Q: What does rev-vdW-DF2 give for H2 on CH2CHCH2-precovered Ru(0001) (2.9 CH2CHCH2/nm²) (1.02 nm² surface supercell)?
A: The nearest surface Ru distance from adsorbate H is 1.72 angstrom and the length of the H–H bond in the adsorbed state is 0.94 angstrom.